First-principles data

Calculations on NaAu₂PO₄ in #121 with HSE06 hybrid DFT (remark: doubtful: it includes the strain energy of another functional's geometry) yield a formation energy of -1.20 eV/atom.